Simulation summary

Formula  Space group  Method  Result
C25H35NO4  P1, no. 1  HSE06  calculated E_g 4.54 eV
B2 Rh2 Sr1  Fddd, no. 70  r2SCAN  nearest-neighbour Rh–B distance 2.10 Å; nearest-neighbour Sr–Rh distance 3.07 Å
B4 Ca1 Sc1  P6/mmm, no. 191  r2SCAN  interband contribution to ε_2 at 3 eV 8.2; interband contribution to ε_2 at 5 eV 6.2
Ba1 La2 Mg1 Ru1  P4/mmm, no. 123  r2SCAN  principal EFG component V_zz at the Ru site -16.7 ×10²¹ V/m²; quadrupole asymmetry parameter for ruthenium 0.00; Ru NQCC (absolute value) 186 MHz; highest NQR transition frequency for Ru 55.8 MHz
EuGaTeO6  P-31c  r2SCAN  average volume per atom 12.7 A^3/atom
Ag2 Cs3 F9 K1  P-3m1, no. 164  r2SCAN  electron effective mass m_n* (density of states) 8.6 m_e; effective density of states at the conduction band edge at 300 K 6.3e+20 cm⁻³; energy difference from the first conduction band to the next with the same spin 0.01 eV; hole eff. mass 5.7 m_e; density-of-states mass m_d* for holes 7.4 m_e; valence band effective density of states N_v at 300 K 5e+20 cm⁻³
Cr1 Ir2 Mg1  P4/mmm, no. 123  r2SCAN  Re(ε) at 633 nm -2.8; imaginary part of the relative permittivity at 633 nm 34
Ru1 Sb1 Ti1  Pnma, no. 62  r2SCAN  DOS(E_F) 0.66 per eV per atom
Mn2Pd6Cu  Fmmm  r2SCAN  ρλ along the worst axis 11.7 ×10⁻¹⁶ Ω m²
BaIr2In9  P6/mmm  r2SCAN  R at λ = 450 nm 60 %; R at λ = 550 nm 62 %; R at λ = 633 nm 62 %; R at λ = 650 nm 63 %
Al1 Ni9 Zr2  P4/mmm, no. 123  r2SCAN  interband contribution to ε_2 at 0.5 eV 26; interband contribution to ε_2 at 0.75 eV 25; interband contribution to ε_2 at 1 eV 30; interband contribution to ε_2 at 1.25 eV 41; interband contribution to ε_2 at 1.5 eV 55; interband contribution to ε_2 at 2 eV 34
CoPt6Ge  Fmmm  r2SCAN  average Bader volume of Co 9.8 Å3; average Bader volume of Pt 16.2 Å3; average Bader volume of Ge 11.5 Å3